{"formula": "a-SiOC (9 at.% C, H-free, Si42C10O64 supercell)", "case": "reaction Si-C + NH3 → Si-NH2 + H-C of one molecule with one Si-C bond, at one 2.05 Å bond picked for a low transition state, with the attacked Si bonded to 2 O and 2 C, and the leaving C to 4 Si at angles of 100°, 101° and 113° to the bond", "xc": "r²SCAN+rVV10", "remark": "this method missed its lab check on reaction energies; the glass is a bond-switching model", "change in Gibbs free energy on reaction at 1 bar per gaseous species and 25 °C [eV]": 0.16, "change in Gibbs free energy on reaction at 1 bar per gaseous species and 400 °C [eV]": 0.81, "change in Gibbs free energy on reaction at 1 bar per gaseous species and 900 °C [eV]": 1.65}
{"formula": "x = 1.75 composition of a-SiOₓ modeled by Si40O70", "case": "reaction Si-O + NH3 → Si-NH2 + H-O of one molecule with one Si-O bond, at one 1.63 Å bond picked for a low transition state, with the attacked Si bonded to 4 O, and the leaving O to 2 Si at an angle of 137° to the bond", "xc": "r²SCAN+rVV10", "remark": "this method missed its lab check on reaction energies; the glass is a bond-switching model", "change in Gibbs free energy on reaction at 1 bar per gaseous species and 25 °C [eV]": 0.53, "change in Gibbs free energy on reaction at 1 bar per gaseous species and 400 °C [eV]": 1.13, "change in Gibbs free energy on reaction at 1 bar per gaseous species and 900 °C [eV]": 1.87}
{"formula": "amorphous AlN", "case": "reaction Al-N + H2O → Al-OH + H-N of one molecule with one Al-N bond, at one 1.83 Å bond picked as typical, with the attacked Al bonded to 4 N, and the leaving N to 4 Al at angles of 104°, 108° and 114° to the bond", "xc": "r²SCAN+rVV10", "remark": "this method missed its lab check on reaction energies; a learned potential made the glass; other bonds change too; the search is unsure in glasses with a metal; the molecule falls apart with no barrier; the attacked bond doesn't fully break", "change in Gibbs free energy on reaction at 1 bar per gaseous species and 25 °C [eV]": 2.47, "change in Gibbs free energy on reaction at 1 bar per gaseous species and 400 °C [eV]": 3.16, "change in Gibbs free energy on reaction at 1 bar per gaseous species and 900 °C [eV]": 4.05}
{"formula": "Si52N56H16 model of Si-rich a-SiN:H with 13% hydrogen content", "case": "reaction Si-Si + H2O → Si-OH + H-Si of one molecule with one Si-Si bond, at one 2.26 Å bond picked for a low transition state, with the attacked Si bonded to 3 N and 1 Si, and the leaving Si to 3 N and 1 Si at angles of 96°, 109° and 122° to the bond", "xc": "r²SCAN+rVV10", "remark": "this method missed its lab check on reaction energies; the glass is a bond-switching model", "change in Gibbs free energy on reaction at 1 bar per gaseous species and 25 °C [eV]": -0.80, "change in Gibbs free energy on reaction at 1 bar per gaseous species and 400 °C [eV]": -0.19, "change in Gibbs free energy on reaction at 1 bar per gaseous species and 900 °C [eV]": 0.58}
{"formula": "amorphous ZrSiO4", "case": "reaction Zr-O + H2O → Zr-OH + H-O of one molecule with one Zr-O bond, at one 2.07 Å bond picked for a low transition state, with the attacked Zr bonded to 5 O, and the leaving O to 3 Zr at angles of 99° and 155° to the bond", "xc": "r²SCAN+rVV10", "remark": "this method missed its lab check on reaction energies; a learned potential made the glass; other bonds change too; the search is unsure in glasses with a metal; the attacked bond doesn't fully break", "change in Gibbs free energy on reaction at 1 bar per gaseous species and 25 °C [eV]": -0.68, "change in Gibbs free energy on reaction at 1 bar per gaseous species and 400 °C [eV]": -0.04, "change in Gibbs free energy on reaction at 1 bar per gaseous species and 900 °C [eV]": 0.77}
{"formula": "Si30C10O55H30 model of organosilicate glass (SiCOH) with a methyl-to-silicon ratio of 1:3", "case": "reaction Si-CH3 + HF → Si-F + CH4 of one molecule with one Si-CH3 bond, at one 1.84 Å bond picked for a low transition state, with the attacked Si bonded to 3 O and 1 C, and the leaving C to 3 H and 1 Si at angles of 110°, 111° and 112° to the bond", "xc": "r²SCAN+rVV10", "remark": "this method missed its lab check on reaction energies; the glass is a bond-switching model", "G(products) − G(reactants) at 25 °C with the by-product in the gas phase and each gas at 1 bar [eV]": -1.64, "G(products) − G(reactants) at 400 °C with the by-product in the gas phase and each gas at 1 bar [eV]": -1.63, "G(products) − G(reactants) at 900 °C with the by-product in the gas phase and each gas at 1 bar [eV]": -1.57}
{"formula": "organosilicate glass (SiCOH) with two methyl groups to three Si (modelled as Si27C18O45H54)", "case": "reaction Si-O + HF → Si-F + H-O of one molecule with one Si-O bond, at one 1.63 Å bond picked as typical, with the attacked Si bonded to 3 O and 1 C, and the leaving O to 2 Si at an angle of 145° to the bond", "xc": "r²SCAN+rVV10", "remark": "this method missed its lab check on reaction energies; the glass is a bond-switching model", "change in Gibbs free energy on reaction at 1 bar per gaseous species and 25 °C [eV]": 0.14, "change in Gibbs free energy on reaction at 1 bar per gaseous species and 400 °C [eV]": 0.69, "change in Gibbs free energy on reaction at 1 bar per gaseous species and 900 °C [eV]": 1.38}
{"formula": "amorphous SiBCN with 8 at.% H (Si28B24N54C8H10 model)", "case": "reaction Si-N + H2O → Si-OH + H-N of one molecule with one Si-N bond, at one 1.74 Å bond picked as typical, with the attacked Si bonded to 4 N, and the leaving N to 1 B and 2 Si at angles of 116° and 121° to the bond", "xc": "r²SCAN+rVV10", "remark": "this method missed its lab check on reaction energies; the glass is a bond-switching model; other bonds change too; this glass's gap and easiest reactions may be those of defects; the attacked bond doesn't fully break", "change in Gibbs free energy on reaction at 1 bar per gaseous species and 25 °C [eV]": 1.24, "change in Gibbs free energy on reaction at 1 bar per gaseous species and 400 °C [eV]": 1.89, "change in Gibbs free energy on reaction at 1 bar per gaseous species and 900 °C [eV]": 2.73}
{"formula": "borophosphosilicate glass with a 3:2:14 molar ratio of boron to phosphorus to silicon (model composition Si28B6P4O75)", "case": "reaction P-O + HF → P-F + H-O of one molecule with one P-O bond, at one 1.56 Å bond picked for a low transition state, with the attacked P bonded to 4 O, and the leaving O to 1 P and 1 Si at an angle of 147° to the bond", "xc": "r²SCAN+rVV10", "remark": "this method missed its lab check on reaction energies; the glass is a bond-switching model", "change in Gibbs free energy on reaction at 1 bar per gaseous species and 25 °C [eV]": -0.03, "change in Gibbs free energy on reaction at 1 bar per gaseous species and 400 °C [eV]": 0.55, "change in Gibbs free energy on reaction at 1 bar per gaseous species and 900 °C [eV]": 1.30}
{"formula": "amorphous Si36N22C28H54 (SiCN:H, [H] = 39 at.%)", "case": "reaction Si-N + CH3OH → Si-OCH3 + H-N of one molecule with one Si-N bond, at one 1.77 Å bond picked as typical, with the attacked Si bonded to 1 N and 3 C, and the leaving N to 3 Si at angles of 113° and 119° to the bond", "xc": "r²SCAN+rVV10", "remark": "this method missed its lab check on reaction energies; the glass is a bond-switching model", "change in Gibbs free energy on reaction at 1 bar per gaseous species and 25 °C [eV]": 1.03, "change in Gibbs free energy on reaction at 1 bar per gaseous species and 400 °C [eV]": 1.70, "change in Gibbs free energy on reaction at 1 bar per gaseous species and 900 °C [eV]": 2.54}
{"formula": "hydrogenated amorphous silicon carbonitride (SiCN:H) with 21% H (modelled as Si46N32C26H28)", "case": "reaction Si-C + H2O → Si-OH + H-C of one molecule with one Si-C bond, at one 1.92 Å bond picked for a low transition state, with the attacked Si bonded to 1 H, 1 N and 2 C, and the leaving C to 1 H and 3 Si at angles of 97°, 112° and 133° to the bond", "xc": "r²SCAN+rVV10", "remark": "this method missed its lab check on reaction energies; the glass is a bond-switching model; this glass's gap and easiest reactions may be those of defects", "change in Gibbs free energy on reaction at 1 bar per gaseous species and 25 °C [eV]": -0.68, "change in Gibbs free energy on reaction at 1 bar per gaseous species and 400 °C [eV]": -0.05, "change in Gibbs free energy on reaction at 1 bar per gaseous species and 900 °C [eV]": 0.78}
{"formula": "hydrogenated amorphous silicon-carbon alloy (a-SiC:H) with 42 at.% H (model composition Si40C44H60)", "case": "reaction Si-H + HF → Si-F + H2 of one molecule with one Si-H bond, at one 1.51 Å bond picked as typical, with the attacked Si bonded to 1 H and 3 C, and the leaving H to 1 Si", "xc": "r²SCAN+rVV10", "remark": "this method missed its lab check on reaction energies; the glass is a bond-switching model", "G(products) − G(reactants) at 25 °C with the by-product in the gas phase and each gas at 1 bar [eV]": -1.45, "G(products) − G(reactants) at 400 °C with the by-product in the gas phase and each gas at 1 bar [eV]": -1.36, "G(products) − G(reactants) at 900 °C with the by-product in the gas phase and each gas at 1 bar [eV]": -1.28}
{"formula": "vitreous Y2Si2O7", "case": "reaction Y-O + HF → Y-F + H-O of one molecule with one Y-O bond, at one 2.19 Å bond picked as typical, with the attacked Y bonded to 7 O, and the leaving O to 1 Si and 2 Y at angles of 97° and 123° to the bond", "xc": "r²SCAN+rVV10", "remark": "this method missed its lab check on reaction energies; a learned potential made the glass; other bonds change too; the search is unsure in glasses with a metal; the molecule falls apart with no barrier; the attacked bond doesn't fully break", "change in Gibbs free energy on reaction at 1 bar per gaseous species and 25 °C [eV]": -0.07, "change in Gibbs free energy on reaction at 1 bar per gaseous species and 400 °C [eV]": 0.51, "change in Gibbs free energy on reaction at 1 bar per gaseous species and 900 °C [eV]": 1.26}
{"formula": "OSG (SiCOH) with a Si-CH2-Si to Si-O-Si ratio of 1:3 (Si32C16O48H32 cell)", "case": "reaction Si-O + HF → Si-F + H-O of one molecule with one Si-O bond, at one 1.63 Å bond picked as typical, with the attacked Si bonded to 4 O, and the leaving O to 2 Si at an angle of 128° to the bond", "xc": "r²SCAN+rVV10", "remark": "this method missed its lab check on reaction energies; the glass is a bond-switching model", "change in Gibbs free energy on reaction at 1 bar per gaseous species and 25 °C [eV]": 0.85, "change in Gibbs free energy on reaction at 1 bar per gaseous species and 400 °C [eV]": 1.41, "change in Gibbs free energy on reaction at 1 bar per gaseous species and 900 °C [eV]": 2.14}
{"formula": "vitreous Zr2Al2O7", "case": "reaction Zr-O + HF → Zr-F + H-O of one molecule with one Zr-O bond, at one 2.28 Å bond picked as typical, with the attacked Zr bonded to 8 O, and the leaving O to 2 Al and 2 Zr at angles of 99°, 102° and 135° to the bond", "xc": "r²SCAN+rVV10", "remark": "this method missed its lab check on reaction energies; a learned potential made the glass; other bonds change too; the search is unsure in glasses with a metal; the molecule falls apart with no barrier; the attacked bond doesn't fully break", "change in Gibbs free energy on reaction at 1 bar per gaseous species and 25 °C [eV]": 0.94, "change in Gibbs free energy on reaction at 1 bar per gaseous species and 400 °C [eV]": 1.56, "change in Gibbs free energy on reaction at 1 bar per gaseous species and 900 °C [eV]": 2.35}
{"formula": "vitreous InGaZnO4", "case": "reaction Ga-O + H2 → Ga-H + H-O of one molecule with one Ga-O bond, at one 1.86 Å bond picked as typical, with the attacked Ga bonded to 4 O, and the leaving O to 2 Ga, 1 Zn and 1 In at angles of 83°, 98° and 116° to the bond", "xc": "r²SCAN+rVV10", "remark": "this method missed its lab check on reaction energies; a learned potential made the glass; other bonds change too; the search is unsure in glasses with a metal; reducing the cations instead may be far more favourable; the attacked bond doesn't fully break", "change in Gibbs free energy on reaction at 1 bar per gaseous species and 25 °C [eV]": 1.13, "change in Gibbs free energy on reaction at 1 bar per gaseous species and 400 °C [eV]": 1.62, "change in Gibbs free energy on reaction at 1 bar per gaseous species and 900 °C [eV]": 2.28}